DFT results

| crystal | space group | method | remark | result |
|---|---|---|---|---|
| Sn(100) (I4_1/amd) on CaO(100) (Fm-3m) | - | r2SCAN+rVV10 | - | shortest distance across 2.23 Å; interface dipole 1.61 eV |
| CaSe(100) (Fm-3m) on Cu2ZnSiTe4(001) (I-42m) | - | r2SCAN+rVV10 | - | work of separation 0.675 J/m²; shortest distance across 2.41 Å; interface dipole -0.767 eV |
| NdSF(001) (P4/nmm) covered by Hf(0001) (P6_3/mmc) | - | r2SCAN+rVV10 with HSE06 band edges | this method failed a lab check: a barrier's change between two metals on one substrate; 4f levels left out | electron barrier -0.356 eV; hole barrier 2.41 eV |
| TiRu(111) (Pm-3m) on Ba2Bi2O5(10-1) (P2_1/c) | - | r2SCAN+rVV10 | this method failed a lab check: work of separation | work of separation 3.28 J/m² |
| MnF2(110) (P4_2/mnm) on FeF2(110) (P4_2/mnm) | - | r2SCAN+rVV10 | - | work of separation 1.61 J/m²; shortest distance across 1.98 Å; interface dipole -0.299 eV |
| CdCl2/WSe2 heterobilayer | - | r2SCAN+rVV10 | - | binding energy 12.4 meV/Å²; spacing 3.43 Å; interface dipole -0.0501 eV |
| Ba2HfS4(001) (I4/mmm) on GaAs(100) (F-43m) | - | r2SCAN+rVV10 | - | work of separation 0.574 J/m²; shortest distance across 2.37 Å; interface dipole -1.91 eV |
| Cu(111) (Fm-3m) on ZrSe2(0001) (P-3m1) | - | r2SCAN+rVV10 | this method failed a lab check: work of separation | work of separation 1.04 J/m² |
| Cr5B3(001) (I4/mcm) on Cu3VSe4(100) (P-43m) | - | r2SCAN+rVV10 | this method failed a lab check: work of separation | work of separation 2.52 J/m² |
| BeCdP4Sn2 | I-4, No. 82 | r²SCAN | - | net magnetic moment 0.0 μB per atom |
| WSTe/W0.25Mo0.75Te2 heterobilayer | - | r2SCAN+rVV10 with HSE06 band edges | - | electron barrier from the lower sheet into the upper 0.661 eV |
| Fm-3m ZrB12(100) on R-3m HgIn(01-12) | - | r2SCAN+rVV10 | - | work of separation 1.72 J/m²; shortest distance across 2.32 Å; contact potential 0.779 eV |